Calculated properties

- CsCl-type ThBi: HSE06 average DOS within approximately ±0.4 eV of the Fermi level 0.753 states/eV per atom
- In2WO6 in I-42m: PBEsol computed electronic band gap 2.1 eV
- Mg2ZrPbO6 in R3, on the lattice of Mg2ZrSnO6: MACE-MPA-0 (machine-learned potential) K_0 164 GPa
- Ir5Ni in Cmmm: SevenNet-0 (machine-learned potential) V/N 14 Å³/atom
- Mg3CdWO6 in R3m: r2SCAN V/N 13 Å³/atom
- Zr4VO3N2 in R-3m: PBEsol (remark: doubtful) spin polarisation near the Fermi level -10.46 %, maximum spin magnetic moment on a single atom 1.894 Bohr magnetons
- BaMoF6 in R-3, under +2.25% shear between [11-20] and [0001]: PBEsol average distance from each atom to its closest neighbor 2.029 Å, shortest center-to-vertex distance in the F coordination polyhedron 1.955 Å, distance from F to its farthest first-shell neighbor 1.959 Å
- La4CuO7 in C2/m: PBEsol V/N 15 Å³/atom
- Y2ScInN4 in I-4m2: PET-MAD-S 1.6 (machine-learned potential) lowest q = 0 optical phonon frequency ν_opt (minus sign if imaginary) 98.61 cm⁻¹
- Ag7Ni in C2/m: HSE06 computed electronic band gap 0.0 eV
- V7Mo in P4/mmm: r2SCAN computed electronic band gap 0.0 eV
- cubic BaTiO3 in Pm-3m: WC computed E_g^dir 1.871 eV; vs expt.: band gap 3.41 eV (thermal gap from high-temperature equilibrium conductivity (above 600 C), conductivity minimum vs PO2)